Calculated properties

compound	functional	remark	result
amorphous Ti51Nb32Ta17 oxide	r²SCAN+rVV10	a learned potential made the glass; this method failed its lab check; its conductivities tend to be low	harmonic (Allen-Feldman) thermal conductivity at 600 K 1.10 W m-1 K-1
amorphous As19S44Se37	r²SCAN+rVV10	a learned potential made the glass; this method failed its lab check; its conductivities tend to be low	harmonic (Allen-Feldman) thermal conductivity at 100 K 0.122 W m-1 K-1; harmonic (Allen-Feldman) thermal conductivity at 150 K 0.128 W m-1 K-1; harmonic (Allen-Feldman) thermal conductivity at 200 K 0.130 W m-1 K-1; harmonic (Allen-Feldman) thermal conductivity at 250 K 0.132 W m-1 K-1; harmonic (Allen-Feldman) thermal conductivity at 400 K 0.133 W m-1 K-1; harmonic (Allen-Feldman) thermal conductivity at 500 K 0.134 W m-1 K-1
Al–Ba–Si–La–O–N glass (21.5 at.% Al, 10.3 at.% Ba, 7.7 at.% Si, 3.4 at.% La, 44.4 at.% O and 12.5 at.% N)	r²SCAN+rVV10	a learned potential made the glass; this method failed its lab check; its conductivities tend to be low	harmonic (Allen-Feldman) thermal conductivity at 100 K 0.335 W m-1 K-1; harmonic (Allen-Feldman) thermal conductivity at 150 K 0.472 W m-1 K-1; harmonic (Allen-Feldman) thermal conductivity at 200 K 0.571 W m-1 K-1; harmonic (Allen-Feldman) thermal conductivity at 250 K 0.642 W m-1 K-1; harmonic (Allen-Feldman) thermal conductivity at 400 K 0.760 W m-1 K-1; harmonic (Allen-Feldman) thermal conductivity at 500 K 0.799 W m-1 K-1
Si–Zr–O–N glass (36.1 at.% Si, 4.9 at.% Zr, 13 at.% O and 46 at.% N)	r²SCAN+rVV10	a learned potential made the glass; this method failed its lab check; its conductivities tend to be low	harmonic (Allen-Feldman) thermal conductivity at 600 K 1.48 W m-1 K-1
Hf–Al–Zr–Ta–O glass (20.3 at.% Hf, 5.4 at.% Al, 5.4 at.% Zr, 2.7 at.% Ta and 66.2 at.% O)	r²SCAN+rVV10	a learned potential made the glass; this method failed its lab check; its conductivities tend to be low	harmonic (Allen-Feldman) thermal conductivity at 600 K 1.01 W m-1 K-1
Ti–La–Al–O glass (20.5 at.% Ti, 11.1 at.% La, 4.3 at.% Al and 64.1 at.% O)	r²SCAN+rVV10	a learned potential made the glass; this method failed its lab check; its conductivities tend to be low	harmonic (Allen-Feldman) thermal conductivity at 600 K 1.08 W m-1 K-1
amorphous Ge31Sb11S58	r²SCAN+rVV10	a learned potential made the glass; this method failed its lab check; its conductivities tend to be low	harmonic (Allen-Feldman) thermal conductivity at 600 K 0.218 W m-1 K-1
amorphous Si72Ca17Y11 oxynitride with 39% N	r²SCAN+rVV10	a learned potential made the glass; this method failed its lab check; its conductivities tend to be low	harmonic (Allen-Feldman) thermal conductivity at 600 K 1.08 W m-1 K-1
La–Ti–Hf–O glass (13.5 at.% La, 11.7 at.% Ti, 10.3 at.% Hf and 64.4 at.% O)	r²SCAN+rVV10	a learned potential made the glass; this method failed its lab check; its conductivities tend to be low	harmonic (Allen-Feldman) thermal conductivity at 100 K 0.390 W m-1 K-1; harmonic (Allen-Feldman) thermal conductivity at 150 K 0.534 W m-1 K-1; harmonic (Allen-Feldman) thermal conductivity at 200 K 0.642 W m-1 K-1; harmonic (Allen-Feldman) thermal conductivity at 250 K 0.719 W m-1 K-1; harmonic (Allen-Feldman) thermal conductivity at 400 K 0.841 W m-1 K-1; harmonic (Allen-Feldman) thermal conductivity at 500 K 0.879 W m-1 K-1
GeAsTe glass (atomic ratio Ge:As:Te = 35:31:34)	r²SCAN+rVV10	a learned potential made the glass; this method failed its lab check; its conductivities tend to be low	harmonic (Allen-Feldman) thermal conductivity at 100 K 0.151 W m-1 K-1; harmonic (Allen-Feldman) thermal conductivity at 150 K 0.159 W m-1 K-1; harmonic (Allen-Feldman) thermal conductivity at 200 K 0.163 W m-1 K-1; harmonic (Allen-Feldman) thermal conductivity at 250 K 0.165 W m-1 K-1; harmonic (Allen-Feldman) thermal conductivity at 400 K 0.167 W m-1 K-1; harmonic (Allen-Feldman) thermal conductivity at 500 K 0.167 W m-1 K-1
amorphous Ge34As28Te38	r²SCAN+rVV10	a learned potential made the glass; this method failed its lab check; its conductivities tend to be low	harmonic (Allen-Feldman) thermal conductivity at 100 K 0.143 W m-1 K-1; harmonic (Allen-Feldman) thermal conductivity at 150 K 0.150 W m-1 K-1; harmonic (Allen-Feldman) thermal conductivity at 200 K 0.153 W m-1 K-1; harmonic (Allen-Feldman) thermal conductivity at 250 K 0.155 W m-1 K-1; harmonic (Allen-Feldman) thermal conductivity at 400 K 0.157 W m-1 K-1; harmonic (Allen-Feldman) thermal conductivity at 500 K 0.157 W m-1 K-1
AsSeS glass (atomic ratio As:Se:S = 45:35:20)	r²SCAN+rVV10	a learned potential made the glass; this method failed its lab check; its conductivities tend to be low	harmonic (Allen-Feldman) thermal conductivity at 100 K 0.136 W m-1 K-1; harmonic (Allen-Feldman) thermal conductivity at 150 K 0.145 W m-1 K-1; harmonic (Allen-Feldman) thermal conductivity at 200 K 0.149 W m-1 K-1; harmonic (Allen-Feldman) thermal conductivity at 250 K 0.151 W m-1 K-1; harmonic (Allen-Feldman) thermal conductivity at 400 K 0.153 W m-1 K-1; harmonic (Allen-Feldman) thermal conductivity at 500 K 0.154 W m-1 K-1
Sn–Zn–Ga–O glass (16.2 at.% Sn, 13.4 at.% Zn, 9.9 at.% Ga and 60.6 at.% O)	r²SCAN+rVV10	a learned potential made the glass; this method failed its lab check; its conductivities tend to be low	harmonic (Allen-Feldman) thermal conductivity at 100 K 0.458 W m-1 K-1; harmonic (Allen-Feldman) thermal conductivity at 150 K 0.607 W m-1 K-1; harmonic (Allen-Feldman) thermal conductivity at 200 K 0.710 W m-1 K-1; harmonic (Allen-Feldman) thermal conductivity at 250 K 0.781 W m-1 K-1; harmonic (Allen-Feldman) thermal conductivity at 400 K 0.891 W m-1 K-1; harmonic (Allen-Feldman) thermal conductivity at 500 K 0.924 W m-1 K-1
GeSbTeSe glass (atomic ratio Ge:Sb:Te:Se = 37:14:39:10)	r²SCAN+rVV10	a learned potential made the glass; this method failed its lab check; its conductivities tend to be low	harmonic (Allen-Feldman) thermal conductivity at 100 K 0.164 W m-1 K-1; harmonic (Allen-Feldman) thermal conductivity at 150 K 0.172 W m-1 K-1; harmonic (Allen-Feldman) thermal conductivity at 200 K 0.175 W m-1 K-1; harmonic (Allen-Feldman) thermal conductivity at 250 K 0.176 W m-1 K-1; harmonic (Allen-Feldman) thermal conductivity at 400 K 0.178 W m-1 K-1; harmonic (Allen-Feldman) thermal conductivity at 500 K 0.178 W m-1 K-1
Al–B–O glass (24.4 at.% Al, 15.6 at.% B and 60 at.% O)	r²SCAN+rVV10	a learned potential made the glass; this method failed its lab check; its conductivities tend to be low	harmonic (Allen-Feldman) thermal conductivity at 100 K 0.443 W m-1 K-1; harmonic (Allen-Feldman) thermal conductivity at 150 K 0.661 W m-1 K-1; harmonic (Allen-Feldman) thermal conductivity at 200 K 0.824 W m-1 K-1; harmonic (Allen-Feldman) thermal conductivity at 250 K 0.945 W m-1 K-1; harmonic (Allen-Feldman) thermal conductivity at 400 K 1.15 W m-1 K-1; harmonic (Allen-Feldman) thermal conductivity at 500 K 1.23 W m-1 K-1
InAsSe glass (atomic ratio In:As:Se = 12:28:60)	r²SCAN+rVV10	a learned potential made the glass; this method failed its lab check; its conductivities tend to be low	harmonic (Allen-Feldman) thermal conductivity at 100 K 0.147 W m-1 K-1; harmonic (Allen-Feldman) thermal conductivity at 150 K 0.157 W m-1 K-1; harmonic (Allen-Feldman) thermal conductivity at 200 K 0.162 W m-1 K-1; harmonic (Allen-Feldman) thermal conductivity at 250 K 0.164 W m-1 K-1; harmonic (Allen-Feldman) thermal conductivity at 400 K 0.166 W m-1 K-1; harmonic (Allen-Feldman) thermal conductivity at 500 K 0.167 W m-1 K-1